Simulation summary

At the r²SCAN+rVV10 level, a free-standing (010) film of 6 cation layers cut from monoclinic (P21/c) HfO2 (with 1 × (O added as a peroxide) on each face per 26 Å² cell) (remark: not checked against measurements; the k-mesh can miss a band edge) shows an ionization energy averaged over both surfaces of 8.12 eV, a χ (mean of both faces) of 3.81 eV and a theoretical bandgap (counting any surface states) of 4.31 eV.
According to one-shot HSE06 on r²SCAN+rVV10 orbitals and geometries, a slab model of the monoclinic Hf0.5Zr0.5O2 (101) surface (P21/c, free-standing, 5 cation layers) (Hf and Zr in alternate planes, bare) (remark: this method missed its lab check; the k-mesh can miss a band edge) has an IP (bulk VBM, higher-vacuum-level side) of 8.03 eV and an E_vac − E_VBM(bulk) on the side with the lower vacuum level of 7.34 eV.
According to HSE06 on r²SCAN+rVV10 geometries, a slab model of the monoclinic ZrO2 (010) surface (P21/c, free-standing, 6 cation layers) (with 1 × (O replaced by 2 F) on each face per 27 Å² cell) (remark: this method missed its lab check; the k-mesh can miss a band edge) has a depth of the bulk valence band maximum below the average of the two surface vacuum levels of 9.02 eV.